First-principles data

Compound & Symmetry & Functional & Remark & net spin moment [μ_B/atom] \\
\hline
ZrW$_{31}$ & Fm$\bar{3}$m, No. 225 & DFT (r2SCAN) & - & 0.0 \\
Rb$_2$Zn$_5$As$_4$ & Cmcm, No. 63 & r2SCAN+rVV10 & - & 0.0 \\
Rb$_8$Na$_{15}$AgSb$_8$Se$_{32}$ & I$\bar{4}$, No. 82 & hybrid DFT (HSE06) & - & 0.0 \\
Li$_{24}$RuNb$_7$O$_{32}$ & R3m, No. 160 & DFT (r2SCAN) & the magnetic order is undecided & 0.0 \\
ordered W$_{0.75}$Mo$_{0.25}$Se$_2$ & P$\bar{6}$m2, No. 187 & r2SCAN+rVV10 & - & 0.0 \\
Ba$_2$Sb$_2$O$_7$ & P$\bar{1}$, No. 2 & DFT (r2SCAN) & - & 0.0 \\
YB$_{12}$ & Fm$\bar{3}$m, No. 225 & r2SCAN+rVV10 & - & 0.0 \\
PuGe$_3$ & Pm$\bar{3}$m, No. 221 & DFT (r2SCAN) & - & 0.0 \\